Simulation summary

crystal, symmetry, system, method, remark, result
CrFe3PtNi, Pmm2, at 2.5 GPa, PBEsol+DMFT, -, largest lasting magnetic moment of any d shell in the paramagnetic regime 1.921 μ_B; max. instantaneous d moment 2.441 μ_B
SrNiTeO6, #149, -, PBEsol+DMFT, -, largest lasting magnetic moment of any d shell in the paramagnetic regime 0.013 μ_B; max. instantaneous d moment 1.176 μ_B
V7Ru, I4/mmm, -4.5% uniaxial strain along [001], PBEsol+DMFT, -, largest lasting magnetic moment of any d shell in the paramagnetic regime 0.290 μ_B; max. instantaneous d moment 1.898 μ_B; quasiparticle mass enhancement 1.262
Zr2VS4Te2, Cm, +1.5% shear strain between [010] and [001], PBEsol+DMFT, -, largest lasting magnetic moment of any d shell in the paramagnetic regime 1.400 μ_B; max. instantaneous d moment 2.136 μ_B; quasiparticle mass enhancement 2.159
Cr3P4, #71, -, PBEsol+DMFT, -, largest lasting magnetic moment of any d shell in the paramagnetic regime 0.381 μ_B; max. instantaneous d moment 1.958 μ_B; quasiparticle mass enhancement 1.262
RuBi2O6, #12, +1.6% biaxial strain in the (100) plane, PBEsol+DMFT, -, largest lasting magnetic moment of any d shell in the paramagnetic regime 0.310 μ_B; max. instantaneous d moment 1.686 μ_B; quasiparticle mass enhancement 1.266
Hf3TiN2, #38, +0.5% biaxial strain in the (001) plane, PBEsol+DMFT, -, largest lasting magnetic moment of any d shell in the paramagnetic regime 0.091 μ_B; max. instantaneous d moment 1.504 μ_B; quasiparticle mass enhancement 1.055
La4Co3Zn, #25, on the lattice of La4Pt3Zn, PBEsol+DMFT, -, largest lasting magnetic moment of any d shell in the paramagnetic regime 0.402 μ_B; max. instantaneous d moment 1.495 μ_B; quasiparticle mass enhancement 1.433
Mg3MoN4, #31, +0.75% biaxial strain in the (010) plane, PBEsol+DMFT, -, largest lasting magnetic moment of any d shell in the paramagnetic regime 0.032 μ_B; max. instantaneous d moment 1.650 μ_B
MnCu5, Cmmm, on the lattice of MnNi5, PBEsol+DMFT, -, largest lasting magnetic moment of any d shell in the paramagnetic regime 3.332 μ_B; max. instantaneous d moment 3.496 μ_B
La2CrCo3P4, P-4m2, -, PBEsol+DMFT, -, largest lasting magnetic moment of any d shell in the paramagnetic regime 2.708 μ_B; max. instantaneous d moment 3.181 μ_B
Co6Sn5Al, #65, +1.2% biaxial strain in the (010) plane, PBEsol+DMFT, -, largest lasting magnetic moment of any d shell in the paramagnetic regime 0.393 μ_B; max. instantaneous d moment 1.367 μ_B; quasiparticle mass enhancement 1.710
D022 niobium trialuminide, #139, +1.5% shear strain between [100] and [001], PBEsol+DMFT, -, largest lasting magnetic moment of any d shell in the paramagnetic regime 0.029 μ_B; max. instantaneous d moment 1.699 μ_B; quasiparticle mass enhancement 1.084
TiFe2Al, P4/mmm, -2.25% biaxial strain in the (100) plane, PBEsol+DMFT, -, largest lasting magnetic moment of any d shell in the paramagnetic regime 0.324 μ_B; max. instantaneous d moment 1.676 μ_B; quasiparticle mass enhancement 1.441
VSnSe2Te2, P2/m, -, PBEsol+DMFT, not the ground state, largest lasting magnetic moment of any d shell in the paramagnetic regime 1.181 μ_B; max. instantaneous d moment 2.124 μ_B; quasiparticle mass enhancement 1.802
TaMnIrNi, #47, on the lattice of VMnIrNi, PBEsol+DMFT, -, largest lasting magnetic moment of any d shell in the paramagnetic regime 1.133 μ_B; max. instantaneous d moment 2.185 μ_B; quasiparticle mass enhancement 2.270